Calculated properties

- Pb4SnSTe4 (Cm), (010) surface, 6.9 Å film: HSE06 hybrid DFT electron affinity 3.92 eV